Computed values

* ordered In0.2Ga0.4Al0.4P (I-4m2): HSE06 unit-cell edge length a 5.547 Å, unit cell dimension b 5.547 Å, unit-cell edge length c 27.84 Å, theoretical density 3.592 g/cm3, mean nearest-neighbour (NN) spacing 2.390 Å
* ordered Si2.5Ge1.5C (Cm), at 6 GPa: r2SCAN unit-cell edge length a 11.84 Å, unit cell dimension b 3.505 Å, unit-cell edge length c 8.723 Å, theoretical density 4.045 g/cm3, mean nearest-neighbour (NN) spacing 2.011 Å, shortest Si–X distance (X in the first shell) 1.889 Å